Simulation summary

amorphous InGaZnO₄ quenched at 270 K/ps, O atom (neighbours Zn at 1.90 Å (which has 4 O), Zn at 1.97 Å (4 O), Zn at 2.01 Å (4 O), In at 2.27 Å (6 O)), defect-free quenched configuration #3, spectral broadening 1 eV, measured ZnO peak used as the energy calibration standard; LAK with a full core hole on r2SCAN geometries (remark: such values missed their lab check; a learned potential made the glass); onset energy of the oxygen K-edge NEXAFS spectrum at the 0.25 Mb level 532.11 eV; center of mass of the O K-edge XAS spectrum between 528 and 548 eV 538.33 eV; E_peak (O K-edge XAS, peak 1 of 3) 534.0 eV; hν at the 2nd of 3 O K-edge absorption maxima 538.8 eV; photon energy at the 3rd of 3 O K-edge absorption maxima 544.3 eV
a-In–Ga–Zn–O with cation ratio In:Ga:Zn = 3:1:2, O atom (neighbours In at 2.06 Å (which has 4 O), In at 2.07 Å (5 O), In at 2.17 Å (5 O); 2.08 Å from the defect) at an O vacancy (charge +2; the missing O was bonded to 2 In and 1 Ga; nearest metals In at 2.3 Å, In at 2.4 Å, Ga at 2.6 Å, Zn at 3.4 Å and Ga at 3.5 Å), spectral broadening 1 eV, measured ZnO peak used as the energy calibration standard; LAK with a full core hole on r2SCAN geometries (remark: such values missed their lab check; a learned potential made the glass); onset energy of the oxygen K-edge NEXAFS spectrum at the 0.25 Mb level 530.40 eV; center of mass of the O K-edge XAS spectrum between 528 and 548 eV 538.28 eV; E_peak (O K-edge XAS, peak 1 of 2) 533.3 eV; hν at the 2nd of 2 O K-edge absorption maxima 536.1 eV